DFT results

- reaction Ru(EtCp)2* → Ru(cyclo[C(CHCH3)CHCHCHCH])(EtCp)* + H* on Ru(0001) precovered with 0.6 (EtCp) per nm², slab cell with a surface area of 1.59 nm²: optB88-vdW//rev-vdW-DF2 (remark: the same calculation in rev-vdW-DF2 missed its lab check on clean surfaces' barriers; any barrier to entering the layer is left out) apparent activation energy relative to the gas-phase reactant -0.74 eV
- dissociation of adsorbed CH<sub>3</sub>CH<sub>2</sub>OH into adsorbed CH<sub>2</sub>CH<sub>2</sub>OH and H on F-precovered Mo(110) (10.7 F atoms per nm²), slab cell with a surface area of 1.12 nm²: r²SCAN+rVV10//rev-vdW-DF2 (remark: the same calculation in rev-vdW-DF2 missed its lab check on clean surfaces' barriers; the layer has a lower arrangement that the search missed; the layer rearranges into a higher form than its reference, and a lower one may exist; any barrier to entering the layer is left out) apparent activation energy relative to the gas-phase reactant -0.43 eV
- H-loss step CH<sub>3</sub>NH<sub>2</sub>* → CH<sub>2</sub>NH<sub>2</sub>* + H* on the ScSi(010) slab (Sc/Si-terminated, bulk cell edges c < a < b): rev-vdW-DF2 (remark: this method missed its lab check) apparent activation energy relative to the gas-phase reactant 0.01 eV
- loss of one H atom from adsorbed CH<sub>3</sub>OH to the Rh(111) surface, leaving CH<sub>2</sub>OH* and H*, at a CO precoverage of 9.9 per nm², slab cell with a surface area of 1.01 nm²: rev-vdW-DF2 (remark: this method missed its lab check on clean surfaces' barriers; the barrier may be too high, as the path starts above the reactants' lowest state; any barrier to entering the layer is left out) apparent activation energy relative to the gas-phase reactant 0.20 eV